First-principles data

RbBr3 [Pnma] was studied in DFT (r2SCAN), where its static dielectric constant equals 7.3.
ThPa3Co4Sn4 [R3m] was studied in DFT (r2SCAN) (remark: the magnetic order is undecided), where its magnetization M equals 0.06 μ_B/atom.